DFT results

Q: What does optB88-vdW give for WMo<sub>3</sub>STe<sub>7</sub> (space group Pm) (shear strain of +6.75% between the [010] and [001] directions)?
A: The theoretical energy gap is 0.0 eV.

Task: estimate the HSE06@PBE result for K3TaNb2O9 (space group P4mm).
Answer: theoretical energy gap 3.4 eV

Task: estimate the LDA result for SrFe<sub>2</sub>PbO<sub>6</sub> (space group P4/mmm).
Answer: lattice parameter a 3.765 angstrom, cell length c 7.530 angstrom, mass density 7.817 g/cm3, average nearest-neighbor distance ⟨d<sub>NN</sub>⟩ 2.034 angstrom, minimum distance from Sr to its nearest neighbors 2.646 angstrom and longest Sr–X distance (X = first-shell neighbor) 2.662 angstrom

Task: estimate the MACE-MPA-0 (machine-learned potential) result for MnGeO<sub>4</sub> (space group Cmmm) (shear strain of +3% between the [001] and [010] directions).
Answer: energy difference ΔE with respect to the unstrained lattice 3.762 meV atom⁻¹ and shear stress σ<sub>s</sub> 4.183 GPa

Q: What does B3LYP give for Li3CuO3 (space group P42/mnm) (+1.5% biaxial strain in the (001) plane)?
A: The theoretical E<sub>g</sub>^dir is 3.217 eV.

Q: What does PBE give for PbMg<sub>3</sub>S<sub>4</sub> (space group R3m) (at a pressure of 3 GPa)?
A: The change in cell volume is -5.518 %.

Task: estimate the PW91 result for lanthanum scandium gallium nitride (LaScGaN3) (space group P3m1, no. 156).
Answer: hole conductivity effective mass (directional harmonic mean) 0.873 m₀

Task: estimate the SevenNet-0 (machine-learned potential) result for Ge<sub>2</sub>SiN<sub>4</sub> (space group P2<sub>1</sub>/m).
Answer: cell volume per atom 12 Å³/atom

Q: What does PBEsol+D3(BJ) give for InGa<sub>2</sub>AlO<sub>6</sub> (space group Cm)?
A: The cell volume per atom is 11 Å³/atom.

Task: estimate the PBEsol result for YSc<sub>2</sub>Ga<sub>3</sub>N<sub>6</sub> (space group C2) ((010)-plane biaxial strain: +1%).
Answer: cell volume per atom 11 Å³/atom

Task: estimate the PET-MAD-S 1.6 (machine-learned potential) result for Pb<sub>3</sub>ZrTi<sub>2</sub>O<sub>9</sub> (space group Pmm2) ((100)-plane biaxial strain: -2%).
Answer: cell volume per atom 13 Å³/atom

Q: What does PET-OMAD-S (machine-learned potential) give for ordered Ga<sub>1.5</sub>Al<sub>0.5</sub>O<sub>3</sub> (space group Cm)?
A: The cell volume per atom is 10 Å³/atom.